First-principles data

Within PBE+rVV10L, YSc2N3 (C2/m) (remark: doubtful: it includes the strain energy of another functional's geometry) is found to have an energy relative to the Immm order of -5.007 meV/atom.
Within MS2, SnGeSi2O8 (Pmmm) (remark: doubtful: it includes the strain energy of another functional's geometry) is found to have an energy relative to the Immm order of 13.47 meV/atom.